## AuLa in Cmcm, orthorhombic
SevenNet-0 (machine-learned potential) results
formation energy: -0.83 eV per atom

## AsIn₆P₄Sb in Cm, monoclinic
DFT (r2SCAN) results
formation energy: -0.32 eV per atom

## HfIr3Co3As4 in Amm2
SevenNet-l3i5 (machine-learned potential) results
formation energy: -0.36 eV per atom

## ordered Sn₀.₅Ge₀.₅Sb₂Se₄ in Cm, monoclinic
PBE+D3(BJ) results
formation energy: -0.29 eV per atom

## ordered Sn₀.₅Si₀.₅O₂ in C222₁, orthorhombic
DFT (LDA) results
remark: doubtful: it includes the strain energy of another functional's geometry
formation energy: -2.20 eV per atom

## As₂I₂MoTa in Cm, monoclinic, two-dimensional crystal, 1 layer
MACE-MPA-0 (machine-learned potential) results
remark: doubtful: it includes the strain energy of another functional's geometry
formation energy: -0.06 eV per atom

## AsNi in Cmc2₁, orthorhombic
DFT (LDA) results
remark: doubtful: it includes the strain energy of another functional's geometry
formation energy: -0.30 eV per atom
expt.: AsNi (hexagonal, P63/mmc): formation enthalpy = -72 kJ/mol (298 K)

## ordered Mg₀.₂₅Zn₀.₇₅O in Pm3̄m, cubic
DFT (r2SCAN) results
formation energy: -1.89 eV per atom

## GeSb₂Se₄ in R3m, rhombohedral
rev-vdW-DF2 results
formation energy: -0.24 eV per atom

## rhombohedral GeSe, two-dimensional crystal, 1 layer
optB88-vdW results
remark: doubtful: it includes the strain energy of another functional's geometry
formation energy: -0.09 eV per atom

## ordered Hf₀.₅Zr₀.₅O₂ in P2₁, monoclinic
DFT (PBEsol) results
formation energy: -3.63 eV per atom

## Al₂LaO₆Y in R32, rhombohedral
DFT (LDA) results
formation energy: -3.77 eV per atom

## FeCoB2 in Pmn21
DFT (PBE) results
formation energy: -0.36 eV per atom

## BrClH₆Li₈O₆ in Pm, monoclinic
DFT (PBEsol) results
formation energy: -1.68 eV per atom

## C₅HfNbTa₃ in Cm, monoclinic
PW91 results
remark: doubtful: it includes the strain energy of another functional's geometry
formation energy: -0.22 eV per atom

## Ti4AlCN2 in P3m1
revPBE results
remark: doubtful: it includes the strain energy of another functional's geometry
formation energy: -1.14 eV per atom